Calculations on hexagonal BaAu2 (P6/mmm, #191) with mBEEF yield an enthalpy of formation of -0.89 eV per atom.
Calculations on rhombohedral SrMg2Rh (R3m, #160) with SevenNet-l3i5 (machine-learned potential) yield an enthalpy of formation of -0.31 eV per atom.